Simulation summary

At the scalar-relativistic r2SCAN level, the lithium–gallium neutral-atom pair in isolation (pair potential normalized to the Coulomb repulsion of the bare nuclei, lowest electronic state obtained) (remark: not checked against measurements) shows a screening function (0.3 Å apart) of 0.173, a screening function (0.35 Å apart) of 0.139, a screening function (0.4 Å apart) of 0.114, a screening function (0.45 Å apart) of 0.0957, a screening function (0.5 Å apart) of 0.0806 and a screening function (0.6 Å apart) of 0.0567. At the r2SCAN+rVV10 level, one CO2 molecule in amorphous Si4O5N2 (remark: not checked against measurements; a learned potential made the glass; for the intact gas, which may also react with the glass) shows a solution energy at the lowest site (from the free gas, negative if bound, median over 5 cells) of -0.46 eV and a solution energy at the lowest site with zero-point energy (from the free gas, negative if bound, median over 5 cells) of -0.42 eV. At the DD-r2SCAN level, Pb_Hf in monoclinic HfO2 (No. 14) (minimum-energy configuration at every charge state) (remark: not checked against measurements) shows a relaxation volume (charge 0) of 3.8 Å³, a slope of the formation energy with tensile biaxial strain in the (001) plane (charge 0) of -58 meV/% and a slope of the formation energy with tensile strain under uniaxial stress along [100] (charge 0) of -19 meV/%. At the RPBE on r2SCAN geometries level, dissolved Ag in CoSi2 (No. 225) (element-rich limits at μi = μi(pure element) or where a vacancy formation energy reaches zero, other compounds neglected) (remark: the same calculation in r2SCAN missed its lab check; this route is in doubt) shows an equilibrium activation energy of diffusion by Co vacancies, from its most stable site (Co-rich) of 4.99 eV, an equilibrium activation energy of diffusion by Si vacancies, from its most stable site (Co-rich) of 2.03 eV, an equilibrium activation energy of diffusion by Co vacancies, from its most stable site (Si-rich) of 2.78 eV and an equilibrium activation energy of diffusion by Si vacancies, from its most stable site (Si-rich) of 3.54 eV.